Computed values

[DFT-PBEsol] rhombohedral perovskite LaAlO3, interstitial sodium atom, in the most stable geometry along its diffusion pathway (remark: rough, as the host's stress is far from linear; not checked against measurements): lowest principal value of the defect elastic dipole, q = +1, Fermi energy at the valence-band maximum (expansion positive) = 12.4 eV, second-largest principal value of the elastic dipole tensor Pij at q = +1 with the Fermi level at the valence band edge (positive sign for expansion) = 18.0 eV, elastic dipole tensor, max. principal value (q = +1, EF at VBM, > 0 for expansion) = 28.7 eV
[DD-r2SCAN] HfZrO4 (No. 7), interstitial nitrogen atom, alloy with ordered site occupancies, energetically preferred defect structure taken separately for each charge (remark: the same atoms are lower as another defect; not checked against measurements): lowest principal value of the defect elastic dipole, q = -3, Fermi energy at the valence-band maximum (expansion positive) = 6.5 eV, second-largest principal value of the elastic dipole tensor Pij at q = -3 with the Fermi level at the valence band edge (positive sign for expansion) = 17.2 eV, elastic dipole tensor, max. principal value (q = -3, EF at VBM, > 0 for expansion) = 27.3 eV
[DD-r2SCAN] 4H-SiC, beryllium-for-carbon substitution, most stable geometry for each charge state (remark: not checked against measurements): lowest principal value of the defect elastic dipole, q = -1, Fermi energy at the valence-band maximum (expansion positive) = 6.4 eV, second-largest principal value of the elastic dipole tensor Pij at q = -1 with the Fermi level at the valence band edge (positive sign for expansion) = 16.1 eV, elastic dipole tensor, max. principal value (q = -1, EF at VBM, > 0 for expansion) = 20.7 eV
[DFT-PBEsol] fcc Pt, copper-vacancy complex, in the most stable geometry along its diffusion pathway (remark: a rival form or path lies close; this method missed its lab check): P_min, lowest principal value of the elastic dipole tensor Pij (P > 0 for expansion) = -17.9 eV, middle principal value of the elastic dipole tensor Pij (positive = expands the crystal) = -17.7 eV, largest principal value of the elastic dipole tensor (positive for lattice expansion) = -17.7 eV